Task: estimate the MACE-MPA-0 (machine-learned potential) result for NaTbTe<sub>2</sub> in R-3m.
Answer: lowest optical phonon at the zone centre (negative if imaginary) 85.92 cm⁻¹